Simulation summary

With HISS, we obtain for zinc-blende boron monoarsenide (-3% uniaxial deformation along [001]) a calculated band gap of 1.5 eV. In the lab, unstrained BAs (zincblende, F-43m) shows a band gap of 1.82 eV.
With r2SCAN+rVV10, we obtain for Nb2Co (No. 140) a volume of 15 Å³/atom.
With PET-MAD-S 1.6 (machine-learned potential), we obtain for Sc2Pd2HgAu (Amm2) a shear modulus (Hill average) of 38.81 GPa, a Young's modulus (Hill average) of 103.7 GPa, a Poisson's ratio (Hill average) of 0.336, a longitudinal speed of sound in a polycrystal of 3.825 km/s, a transverse speed of sound in a polycrystal of 1.900 km/s and an elastic Debye temperature of 242.1 K.
With HSE06+D3, we obtain for HOF (P212121) (at 3 GPa) a longest distance from O to its first shell of neighbours of 0.993 Å and a change in volume of -15.13 %.
With DFT-r2SCAN, we obtain for LaAg (No. 221) (at the lattice parameters of LaIn) (remark: without LO-TO splitting) a highest zone-center phonon of 72 cm-1.
Calculations on MgNiO2 (I41/amd) with DFT-r2SCAN (remark: not the ground state) yield a volume of 9 Å³/atom.
With AM05, we obtain for CoPdNi2In (No. 156) a density of states within about 0.2 eV of the Fermi level of 1.295 states/eV per atom, a spin polarisation near the Fermi level of -70.72 % and a largest spin moment on one atom of 1.849 μB.
Calculations on Fe3InSn2 (No. 191) with DFT-r2SCAN (remark: not the ground state; doubtful; without LO-TO splitting) yield a highest zone-center phonon of 267 cm-1.
Calculations on HfNiP (No. 194) with SCAN yield a formation energy of -1.2 eV/atom.
With PET-OMAD-S+D3(BJ) (machine-learned potential), we obtain for Sc2InGa3N6 (No. 164) a formation energy of -0.9 eV/atom.
With DFT-PBEsol, we obtain for Ni4In7Sn (P-43m) a bulk modulus of 93 GPa.
With DFT-PBEsol, we obtain for TiTaMo2Ge2 (P4mm) a formation energy of -0.3 eV/atom.
Calculations on wurtzite magnesium telluride (No. 186) with r2SCAN+rVV10 yield an energy relative to the R3m structure of -0.46 meV/atom.
Calculations on W2O2I7Br (No. 1) with rVV10 yield a formation energy of -1.0 eV/atom.
Calculations on Rb2AuCuSe2 (No. 12) (-1% uniaxial deformation along [100]) with DFT-PBEsol yield an energy relative to the unstrained cell of 0.292 meV/atom and a uniaxial stress, positive in tension of -0.282 GPa.
With PET-OMat-S (machine-learned potential), we obtain for Sc2AgSn (No. 225) a volume of 21 Å³/atom.
Calculations on CaAu2Al (No. 194) with DFT (LDA) yield a formation energy of -0.7 eV/atom.
With MS-B86bl, we obtain for Lu2SiSe (No. 123) a formation energy of -1.2 eV/atom.
Calculations on Sc3Se (No. 63) with PET-OMAD-S (machine-learned potential) yield a shear modulus (Hill average) of 40.20 GPa, a Young's modulus (Hill average) of 100.4 GPa, a Poisson's ratio (Hill average) of 0.249, a longitudinal speed of sound in a polycrystal of 5.271 km/s, a transverse speed of sound in a polycrystal of 3.046 km/s and an elastic Debye temperature of 367.9 K.
With PET-OMAD-S (machine-learned potential), we obtain for LuPtSi (No. 62) a formation energy of -1.2 eV/atom.
Calculations on PdNi2Ga (No. 123) (ε_biax = +1.6% in the (110) plane, all other strains zero) with AM05 yield a magnetic moment of 0.2 μB/atom.
With DFT-r2SCAN, we obtain for CaIrNiP2 (No. 119) a volume of 15 Å³/atom.
With B1WC, we obtain for Mg2SiGeP4 (No. 82) a calculated band gap of 2.1 eV.
With PBEsol+DMFT, we obtain for RhTaO4 (No. 109) (remark: doubtful: differences from other cells or methods may come from unequal k-meshes, smearings or other settings) a largest instantaneous moment of a d shell of 1.050 μB.